First-principles data

Crystal & Symmetry & System & Theory & Result \\
\hline
Au₂Bi₄Ni & R-3m, rhombohedral & Au-197 Moessbauer spectrometry & r2SCAN+rVV10 & quadrupole splitting (Au) -0.73 mm/s; field gradient Vzz (Au) -6.92 ×10²¹ V/m²; field gradient's asymmetry (Au) 0.00 \\
Fr2Au2P2Se6 & C2/m & 197Au Mössbauer spectrum & r2SCAN+rVV10 & quadrupole splitting (Au) -5.22 mm/s; field gradient Vzz (Au) -49.1 ×10²¹ V/m²; field gradient's asymmetry (Au) 0.11 \\
BIrRu₂Zr & P4/mmm, tetragonal & Ir-193 Moessbauer spectrometry & DFT (r2SCAN) & quadrupole splitting (Ir) -2.65 mm/s; field gradient Vzz (Ir) -17.2 ×10²¹ V/m²; field gradient's asymmetry (Ir) 0.00 \\
Ir₄Nd₃Sn₁₃ & Pm-3n, cubic & Ir-193 Moessbauer spectrometry & DFT (r2SCAN) & quadrupole splitting (Ir) 0.68 mm/s; field gradient Vzz (Ir) 4.43 ×10²¹ V/m²; field gradient's asymmetry (Ir) 0.00 \\
Ag₃Al₄AuSr₂ & P-4m2, tetragonal & Au-197 Moessbauer spectrometry & DFT (r2SCAN) & quadrupole splitting (Au) 0.31 mm/s; field gradient Vzz (Au) 2.89 ×10²¹ V/m²; field gradient's asymmetry (Au) 0.00 \\
Ag₂AuLa₆ & P-3m1, trigonal & Au-197 Moessbauer spectrometry & DFT (r2SCAN) & quadrupole splitting (Au) 1.36 mm/s; field gradient Vzz (Au) 12.8 ×10²¹ V/m²; field gradient's asymmetry (Au) 0.00 \\
BaAuZnGa2 & I-4m2 & 197Au Mössbauer spectrum & DFT (r2SCAN) & quadrupole splitting (Au) 0.90 mm/s; field gradient Vzz (Au) 8.46 ×10²¹ V/m²; field gradient's asymmetry (Au) 0.00 \\
Au₂Cs₂Se₄Th & C2/m, monoclinic & Au-197 Moessbauer spectrometry & r2SCAN+rVV10 & quadrupole splitting (Au) 3.40 mm/s; field gradient Vzz (Au) 31.8 ×10²¹ V/m²; field gradient's asymmetry (Au) 0.23 \\